Computed values

Compound  Space group  Theory  Result
B2Fe5SiZr2  Pm  r²SCAN  computed electronic band gap 0.00 eV
GaPd2  Pnma  r²SCAN  number of electrons in occupied 4d states per Pd atom 9.3; occupied Pd 4d band center relative to the Fermi level -3.11 eV; number of electrons in occupied 4s states per Ga atom 1.2; occupied Ga 4s band center relative to the Fermi level -7.05 eV; number of electrons in occupied 4p states per Ga atom 2.0; occupied Ga 4p band center relative to the Fermi level -3.86 eV
GaGePt2Sr  P4/nmm  r²SCAN  mean Bader charge on strontium atoms 1.43 e; mean Bader charge on platinum atoms -1.12 e; mean Bader charge on gallium atoms 0.48 e; mean Bader charge on germanium atoms 0.33 e
Ge3Sc  Pm-3m  r²SCAN  optical absorption per unit volume of a small spherical particle in water between 400 and 700 nm 8.7 μm²/μm³; optical absorption per unit volume of a small spherical particle in water between 700 and 1350 nm 2.3 μm²/μm³
NbV2W2  R-3m  r²SCAN  N(EF) 1.07 per eV per atom
C6Cr22W  Fm-3m  r²SCAN  formation energy 0.12 eV per atom
Ge4La2Ni3Sn  P-4m2  r²SCAN  ρλ along the worst axis 55.4 ×10⁻¹⁶ Ω m²
Sc2C (discandium carbide)  Pnnm  r²SCAN  electric field gradient (EFG) Vzz at scandium nuclei -6.32 ×10²¹ V/m²; scandium electric field gradient (EFG) asymmetry parameter 0.71; abs(CQ) for Sc 33.6 MHz; highest nuclear quadrupole resonance frequency of scandium 6.81 MHz; electric field gradient (EFG) Vzz at carbon nuclei -0.76 ×10²¹ V/m²; carbon electric field gradient (EFG) asymmetry parameter 0.52
Na3P3O9·6H2O  P-1  r2SCAN+rVV10  mean Bader charge on sodium atoms 0.90 e; mean Bader charge on hydrogen atoms 0.62 e; mean Bader charge on phosphorus atoms 3.85 e; mean Bader charge on oxygen atoms -1.45 e
Na5Pr4Si4O16F  I-4  r²SCAN  splitting of the top two valence bands 0.00 eV
Ca2GaIr2Mg3  Cm  r²SCAN  bulk elastic modulus 56 GPa
K2Na2P4O12·2H2O  P-1  HSE  computed electronic band gap 7.33 eV